According to PBEsol, Rh5Ge3 [Cmmm] (on the lattice of Rh5Sn3) has a computed E<sub>gap</sub> of 0.00 eV. Measurements on unstrained Rh5Ge3 (Pbam) find a band gap of 0 eV (a metal, no gap).
At the optPBE-vdW level, CF<sub>2</sub>N<sub>2</sub>Sr<sub>2</sub> [P-3m1] (+0.5% axial strain in the [1-100] direction) shows a volume of 17.3 Å³ per atom.
According to MS-PBEl, Zr4SiC2P [P-6m2] has an E<sub>f</sub> of -0.97 eV atom⁻¹.
At the TM level, Ru2NiCu [R-3m] shows a computed E<sub>gap</sub> of 0.00 eV.
At the PET-OMat-S (machine-learned potential) level, NaO<sub>2</sub>Y [I4<sub>1</sub>/amd] shows an average lattice thermal conductivity at 300 K of 8.576 W m⁻¹ K⁻¹, a κ<sub>L</sub> (⊥ c, 300 K) of 9.754 W m⁻¹ K⁻¹, a c-axis lattice thermal conductivity at 300 K of 6.220 W m⁻¹ K⁻¹ and a lattice thermal conductivity (κ<sub>xx</sub> + κ<sub>yy</sub> + κ<sub>zz</sub>)/3 at 300 K with one isotope per element of 8.577 W m⁻¹ K⁻¹.
According to PBEsol, MnCoAs4 [P2/m] has a magnetic moment per atom of 0.14 μB per atom.
According to HSE06, AlHfTi<sub>6</sub> [P-6m2] has a density of states within about 0.4 eV of the Fermi energy of 0.609 states/eV per atom, a G<sub>H</sub> of 60.63 GPa, a Young's modulus (Voigt–Reuss–Hill average) of 155.9 GPa, a highest Gamma-point phonon wavenumber of the calculated cell of 284.3 cm-1, an energy relative to the composition-weighted average of Ti<sub>3</sub>Al and Ti<sub>3</sub>Hf in their P63/mmc forms of 82.03 meV per atom and an isotropic Poisson ratio (VRH) of 0.286.
At the PBEsol level, MgAg2SiS4 [I-42m] (at 2 GPa) shows a low-frequency dielectric constant of 8.3.